First-principles data

According to r²SCAN, CaYAlO4 (I4mm) has a formation energy of -3.50 eV per atom.

According to r²SCAN, Fe9C (P6_3mc) has a formation energy of 0.16 eV per atom.

At the r²SCAN level, Zr2RuO6 (P4_2/mnm) shows a formation energy of -2.76 eV per atom.

According to r2SCAN+U, LiCu3MnTeO6 (C2) has a formation energy of -1.31 eV per atom.

At the r2SCAN+rVV10 level, In2Ge3Sb2 (P3) shows a formation energy of -0.04 eV per atom.

According to r²SCAN, LuO (Fm-3m) has a formation energy of -2.83 eV per atom.

At the r2SCAN+U level, CoGa2O5 (C2/m) shows a formation energy of -1.68 eV per atom.

According to r²SCAN, Cu5NbO4 (P-1) has a formation energy of -1.20 eV per atom.

At the r²SCAN level, NbGe3 (P-1) shows a formation energy of -0.15 eV per atom.

At the r2SCAN+rVV10 level, HgBeSe2 (P41212) shows a formation energy of -0.51 eV per atom.

According to r²SCAN, LaAgFe2O6 (R32) has a formation energy of -1.81 eV per atom.

According to r²SCAN, LiBa3Ni2N3 (Cccm) has a formation energy of -0.51 eV per atom.